Computed values

Crystal; Symmetry; Functional; Result
InCdLiSe3; #4; r²SCAN+rVV10; surface energy for the energetically favored orientation and termination 0.39 J/m²
InCuLu; #189; DFT-r2SCAN; average vacancy-set energy 1.27 eV